At the DFT (PBE) level, the point defect Zn_Hg in MgPtHgSi (P6_3mc) (1 in 8) shows a DOS near EF (about ±0.4 eV) of 0.348 states/eV per atom.